Simulation summary

Q: What does r²SCAN give for Y2CoAl8 [P4/mmm]?
A: The ε″ (interband, 0.5 eV) is 26, the ε″ (interband, 0.75 eV) is 21, the ε″ (interband, 1 eV) is 28, the ε″ (interband, 1.25 eV) is 27, the ε″ (interband, 1.5 eV) is 24 and the ε″ (interband, 2 eV) is 25.